| formula | space group | system | method | remark | result |
|---|---|---|---|---|---|
| C | Fd-3m | vacancy of C next to interstitial H, net spin 1 μB at charge 0 and 2 μB at charge -1 | DD-r²SCAN | may be a broken-symmetry spin state; such values missed their lab check | emission width at 0 K (electron capture at charge 0) 0.23 eV; emission width at 0 K (hole capture at charge -1) 0.25 eV |
| zinc-blende ZnSe | F-43m | interstitial Se, net spin 1 μB at charge +1 and 0 μB at charge 0 | DD-r²SCAN | such values missed their lab check | emission width at 0 K (electron capture at charge +1) 0.19 eV; emission width at 0 K (hole capture at charge 0) 0.15 eV |
| β-gallium sesquioxide | C2/m, #12 | Au replacing Ga, 6-coordinate Ga site, mean Ga–O bond length 2.00 Å, spin-only moments 0 μB (charge 0) and 1 μB (charge -1) | DD-r²SCAN | the host also self-traps holes; such values missed their lab check | emission width at 0 K (hole capture at charge -1) 0.57 eV |
| cubic yttrium sesquioxide | Ia-3, #206 | vanadium replacing Y, 6-coordinate Y site, mean Y–O bond length 2.28 Å, spin-only moments 1 μB (charge +3) and 0 μB (charge +2) | DD-r²SCAN | such values missed their lab check | emission width at 0 K (electron capture at charge +3) 0.56 eV |
| zinc telluride | - | Sn replacing Zn, μ_tot(q = +2) = 0 μB, μ_tot(q = +1) = 1 μB | hybrid DFT (HSE06) | such values missed their lab check | emission width at 0 K (electron capture at charge +2) 0.18 eV; emission width at 0 K (hole capture at charge +1) 0.16 eV |
| low quartz (silicon(IV) oxide) | - | complex formed by As replacing Si and C replacing O, total magnetic moment 2 μB for q = +3 and 1 μB for q = +2, metastable configuration at q = +2 | DD-r²SCAN | it has rearranged away from the named sites; one charge is never the lowest (negative U); the same atoms are lower as another defect; the spin is unsure; the pair isn't bound at some charges; an unsure charge correction; such values missed their lab check | emission width at 0 K (electron capture at charge +3) 0.67 eV; emission width at 0 K (hole capture at charge +2) 0.61 eV |
| elemental silicon | - | complex formed by Au on a lattice site and a Cr interstitial defect, μ_tot(q = 0) = 3 μB, μ_tot(q = -1) = 4 μB | HISS | such values missed their lab check | emission width at 0 K (electron capture at charge 0) 0.09 eV; emission width at 0 K (hole capture at charge -1) 0.11 eV |
| monoclinic hafnium(IV) oxide | - | complex formed by C replacing O and Si replacing Hf, 4-coordinate O site, mean O–Hf bond length 2.20 Å, spin-only moments 1 μB (charge -1) and 0 μB (charge -2) | hybrid DFT (HSE06) | one charge is never the lowest (negative U); the host also self-traps holes; such values missed their lab check | emission width at 0 K (hole capture at charge -2) 0.52 eV |
| zinc blende carborundum | - | Ag replacing Si, μ_tot(q = 0) = 3 μB, μ_tot(q = -1) = 2 μB | HISS | the spin is unsure; such values missed their lab check | emission width at 0 K (electron capture at charge 0) 0.34 eV; emission width at 0 K (hole capture at charge -1) 0.34 eV |
| β-trisilicon tetranitride | P63/m, #176 | Ta interstitial defect, total magnetic moment 0 μB for q = -1 and 1 μB for q = -2, metastable configuration at q = -1 | DFT (r2SCAN) | one charge is never the lowest (negative U); a lower electronic state was found; the same atoms are lower as another defect; such values missed their lab check | emission width at 0 K (electron capture at charge -1) 0.48 eV; emission width at 0 K (hole capture at charge -2) 0.49 eV |
| corundum (aluminum(III) oxide) | - | C replacing Al, μ_tot(q = -2) = 1 μB, μ_tot(q = -3) = 2 μB | DFT (r2SCAN) | one charge is never the lowest (negative U); the spin is unsure; such values missed their lab check | emission width at 0 K (hole capture at charge -3) 0.68 eV |
| wurtzite GaN | P63mc | vacancy of Ga next to interstitial F, net spin 2 μB at charge 0 and 1 μB at charge -1 | DFT (r2SCAN) | the same atoms are lower as another defect; the spin is unsure; such values missed their lab check | emission width at 0 K (electron capture at charge 0) 0.32 eV; emission width at 0 K (hole capture at charge -1) 0.33 eV |
| hexagonal lanthanum sesquioxide | P-3m1, #164 | Ge replacing La, μ_tot(q = -1) = 0 μB, μ_tot(q = -2) = 1 μB | DD-r²SCAN | one charge is never the lowest (negative U); one vibration describes it poorly; the host also self-traps holes; such values missed their lab check | emission width at 0 K (hole capture at charge -2) 0.41 eV |
| rutile tin(IV) oxide | P42/mnm, #136 | Ni replacing Sn, μ_tot(q = -1) = 3 μB, μ_tot(q = -2) = 2 μB | DFT (r2SCAN) | the spin is unsure; such values missed their lab check | emission width at 0 K (hole capture at charge -2) 0.48 eV |
| HfZrO4 | Pc | vacancy of O next to a vacancy of O, on the O site with 2 Hf + 1 Zr neighbours at a mean 2.11 Å and the O site with 2 Hf + 2 Zr neighbours at a mean 2.19 Å, net spin 1 μB at charge -1 and 0 μB at charge -2, in a metastable form at charge -1 | HISS | one charge is never the lowest (negative U); the host also self-traps holes; such values missed their lab check | emission width at 0 K (hole capture at charge -2) 0.40 eV |
| aluminium nitride | - | Re replacing Al, μ_tot(q = +3) = 1 μB, μ_tot(q = +2) = 2 μB | hybrid DFT (HSE06) | such values missed their lab check | emission width at 0 K (electron capture at charge +3) 0.55 eV |